r2SCAN+rVV10 run on α-cristobalite SiO2(101) with 4.9 single silanols per nm², band of the bend of OH bonded to Hf and Si (one mode per cell) at the reacting site after the step Hf-O-H* + GaMe3 → Hf-O-GaMe2* + CH4 (earlier: HfCl4 binds at O-H and loses Cl as HCl, then H2O replaces the grafted group's Cl with OH, releasing HCl (three times)), 1.6 nm² cell (remark: not checked against measurements; the product may have lower forms) finished: infrared intensity (per cell, field normal to the surface) = 16 km/mol
PBEsol run on otherwise adsorbate-free Si(001)(2×1), band of the Si-Cl stretch of Cl bonded to Si (one mode per cell) at the reacting site before the step Cl* + H* → HCl(g) (at neighbouring atoms of two dimers in one row (Si-Cl and Ge-H)), 2.4 nm² supercell (remark: not checked against measurements) finished: infrared intensity (per cell, field normal to the surface) = 24 km/mol
PBEsol run on pristine Al(111) slab, band of the antisymmetric deformation of CH3 bonded to Si (mixed with the antisymmetric deformation of CH3 bonded to Al; 4 modes per cell) at the reacting site after the step SiMe3* → SiMe2* + Me* (earlier: SiMe3(NMe2) dissociates at its bond to NMe2), 1.1 nm² supercell (remark: not checked against measurements; the product may have lower forms) finished: infrared intensity (per cell, field normal to the surface) = 1.9 km/mol
PBEsol run on β-Si3N4(0001) with NH2 and NH coverages of 6.0 and 6.0 nm⁻², band of the N-C stretch of CH2 bonded to C and N (mixed with the N-C stretch of CH3 bonded to N; the higher in wavenumber of 2 such; 3 modes per cell) at the reacting site after the step N-H* + Hf(NEtMe)4 → N-Hf(NEtMe)3* + HNEtMe, 1.5 nm² supercell (remark: not checked against measurements; the product may have lower forms; rough, from few k-points) finished: infrared intensity (per cell, summed over both in-plane directions) = 180 km/mol
PBEsol run on hydroxylated (-111) surface of monoclinic HfO2 with 2.3 terminal OH/nm² and 2.3 bridging OH/nm², band of the bend of OH bonded to two Hf (mixed with the bend of SiH bonded to Hf and two O; the 2nd highest in wavenumber of 4 such; one mode per cell) at the reacting site after the step O-H* + SiH3(NSi2H6) → O-SiH3* + disilazane, 1.3 nm² supercell (remark: not checked against measurements; the product may have lower forms) finished: infrared intensity (per cell, field normal to the surface) = 2.0 km/mol
PBEsol run on amorphous InGaZnO4 with 6.9 OH per nm², band of the bend of OH bonded to Ga and Si (the higher in wavenumber of 2 such; one mode per cell) at the reacting site after the step O-SiH2(NHtBu)* + H2O → O-SiH2(OH)* + tBuNH2 (earlier: SiH2(NHtBu)2 binds at O-H and loses NHtBu as tBuNH2), 1.2 nm² cell (remark: not checked against measurements; one small patch, and a learned potential made the glass; the product may have lower forms) finished: infrared intensity (per cell, field normal to the surface) = 27 km/mol
PBEsol run on Ge(100)-(2×1) with coadsorbed SH and H (one pair per dimer, all SH along one edge of the dimer row), band of the rock of CH3 bonded to Si (mixed with the antisymmetric Si-C stretch of CH3 bonded to Si; bend of SH bonded to Ge; the 2nd highest in wavenumber of 3 such; 2 modes per cell) at the reacting site after the step S-H* + SiMe3(NMe2) → S-SiMe3* + HNMe2, 1.3 nm² supercell (remark: not checked against measurements; the product may have lower forms) finished: infrared intensity (per cell, field normal to the surface) = 0.9 km/mol